Simulation summary

alpha-quartz GeO2 in P3121, P on Ge's site, charge +1, atom: O with 1 P at 1.55 Å and 1 Ge at 1.80 Å, 1.5 Å from the defect by HSE06 ΔSCF on r²SCAN geometries (remark: such values missed their lab check) → core-level O 1s binding-energy shift (relative to the perfect crystal) 2.07 eV